Q: What does DFT (LDA) give for a film with its surfaces parallel to the (101) planes of NiRu (parent-cubic {111} orientation, thickness of about 8 Å, with replacement of the outermost nickel by copper)?
A: The vacuum work function is 5.37 eV.